DFT results

the reaction NH3* + I* → NH2* + HI* on Ru(0001) by rev-vdW-DF2 (remark: this method missed its lab check; only an estimate, as no saddle converged; the top lies below the separated reactants or products) => ΔE‡ from the separately adsorbed reactants 2.16 eV
H-passivated Si0.5Ge0.5(001)-2×1, except at the reaction site, pseudomorphic to Si with −2.0% in-plane strain, reaction Ge2H6(g) → GeH3* + GeH3* (dissociative adsorption) at the two atoms of one dimer (bare Si and bare Si), 2.36 nm² simulation cell by rev-vdW-DF2//r2SCAN+rVV10 (remark: not checked against measurements; one random arrangement of the alloy) => reactant adsorption energy (negative if bound) -0.48 eV, E(product) − E(separated reactants) -2.37 eV
gas-phase electron-impact dissociative ionization e + WFCl → WCl⁺ + F + 2e by ωB97M-V//ωB97X-D3(BJ) (remark: not checked against measurements; a ground state's spin is unsure) => thermochemical threshold E_th(0 K) 14.15 eV
amorphous phase of In-Ga-Zn-O with 1:2:1 cation stoichiometry, Ga atom (bonded to 4 O; 3.27 Å from the defect) at interstitial H (charge +1; as a hydroxyl; nearest metals Zn at 2.3 Å, Ga at 2.5 Å, In at 2.7 Å, Zn at 2.8 Å and Ga at 3.0 Å) by r²SCAN (remark: not checked against measurements; a learned potential made the glass; includes a lasting rearrangement of the glass; without the cell's charged background, about 0.2 eV higher per unit of positive charge; with the core hole its sign may differ) => Ga 1s binding energy shift without final-state effects, relative to the Ga average in the defect-free film -0.13 eV, initial-state Ga 1s core-level shift (CLS) from the same atom's binding energy in the pristine structure 0.00 eV
face-centered cubic Au, vacancy-mediated vanadium diffusion on the Au sublattice, path: the lowest for long-range travel by RPBE (remark: the same calculation in PBEsol missed its lab check) => ΔP_min, lowest principal value of the transition-state elastic dipole tensor less the orientational average of the ground-state one (P > 0 for expansion) 1.1 eV, ΔP_2 (ΔP_1 ≤ ΔP_2 ≤ ΔP_3), principal values of the saddle-point elastic dipole minus the orientation-averaged ground-state dipole, positive = expansive 1.5 eV, ΔP_max, largest principal elastic dipole of the transition state after subtracting the orientation-averaged ground-state dipole (positive for dilatation of the crystal) 6.5 eV
the gas-phase ion-pair formation e⁻ + SiMe2F2 → SiMe2F⁺ + F⁻ + e⁻ by ωB97M-V//ωB97X-D3(BJ) (remark: not checked against measurements) => thermochemical threshold E_th(0 K) 10.32 eV
hydroxylated monoclinic ZrO2(001) surface with a bridging OH density of 7.5 nm⁻², reaction O-H* + MoO2Cl2 → O-MoO2Cl* + HCl (first ligand exchange), 1.07 nm² simulation cell by HSE06-D3(BJ)//r2SCAN+rVV10 (remark: r2SCAN+rVV10 missed its lab check on barriers) => activation energy from the adsorbed state 1.79 eV, E_TS relative to separated reactants -0.43 eV, reverse activation barrier with an intermediate as starting state 1.43 eV
gas-phase reaction SiCl3(CH2CH2CH3) + cyclo[OSiH2OSiH2] → SiCl2(CH2CH2CH3)(OSiH2OSiH2Cl), second reactant: a molecular model of a siloxane ring of two Si; surface modeled: silica by PBE0-D3(BJ)//ωB97X-D3(BJ) (remark: not checked against measurements) => Δ_rH(298 K) -156.6 kJ mol⁻¹
[Zn(H2PO4)2(H2O)3] dissolved in water, trigonal bipyramidal, singlet, ligand bound by 2 phosphoryl O, protonated at phosphoryl O ×4; ligand, in any protonation state: phosphate by ωB97M-V/SMD//B3LYP-D4 with 12 explicit outer waters => total IAO charge of the explicit outer hydration shell 0.19 e
uncovered Pd(111) surface, reaction SiMe3(NMe2) → SiMe3* + NMe2* (dissociative adsorption), 1.05 nm² simulation cell by r2SCAN+rVV10 (remark: r2SCAN+rVV10's magnetism here may be an artefact) => d(Si–N) at the TS (bond cleaved) 2.33 Å, lower bound on the size of the imaginary frequency along the reaction coordinate at the TS 137 1/cm
the gas-phase dissociative electron attachment e⁻ + ZnMe(OEt) → ZnMe⁻ + OEt by B2GP-PLYP-D3(BJ)//ωB97X-D3(BJ) (remark: not checked against measurements; a structure keeps a stray imaginary mode) => thermochemical threshold E_th(0 K) 2.97 eV
rutile TiO2, vacancy–Al defect pair (VO–AlTi), charge 0, spin 1/2, about C1 symmetry, nucleus: Ti with 6 O at 1.99 to 2.08 Å, with the most spin by PBEsol on HSE06 geometries (remark: hardly checked against measurements for such a metal; the orbital term is left out, and may be large) => ⁴⁷Ti anisotropic hyperfine coupling b (A∥ = a + 2b) 7.22 MHz